DFT results

[ωB97X-D3(BJ)] transition state of the gas-phase abstraction TiCpCl3 + SiCl3 → TiCpCl2 + SiCl4, doublet path: Ti-Cl distance (breaking bond) = 2.24 Å, Ti-Cl Mayer bond order (breaking bond) = 1.07, Si-Cl distance (forming bond) = 3.15 Å, Si-Cl Mayer bond order (forming bond) = 0.08
[ωB97X-D3(BJ)] the gas-phase ligand exchange TiHCl3 + BH3 → TiH2Cl2 + BH2Cl: Ti-Cl distance (reacting bond in the first reactant) = 2.16 Å, Ti-Cl Mayer bond order (reacting bond in the first reactant) = 1.17, Hirshfeld charge on the Ti in the first reactant = 0.44 e, B-H distance (reacting bond in the second reactant) = 1.20 Å, B-H Mayer bond order (reacting bond in the second reactant) = 0.98, Hirshfeld charge on the B in the second reactant = 0.18 e